Crystal & Case & Functional & Remark & ⁷⁵As isotropic hyperfine coupling constant a_iso [MHz] & ⁷⁵As anisotropic hyperfine constant b (A∥ = a + 2b) [MHz] \\
\hline
GaAs (gallium(III) arsenide) & substitutional Pt on the Ga site, charge 0, spin 3/2, about Td symmetry, nucleus: As with 4 Ga at 2.45 to 2.46 Å, 6.18 Å from the atom with the most spin, mean of 12 alike & PBEsol on HSE06 geometries & the ground state is unsure; the isotropic part lacks core polarization; in a test radical the isotropic part was over 25% off the all-electron value & 15.7 & 3.88 \\